* MnBiS<sub>2</sub>Cl (space group Pnma), neutral S<sub>Bi</sub>, 40-atom host supercell: DFT (r2SCAN) (remark: not the ground state) mean outward shift of the defect site's first shell of neighbours 0.163 Å, largest shift of a host atom 1.041 Å
* 2H-NbS<sub>2</sub>, Sc<sub>Nb</sub>, x_Sc = 25%: rMS-RPBEl density of states within about 0.4 eV of the Fermi level 0.669 states/eV per atom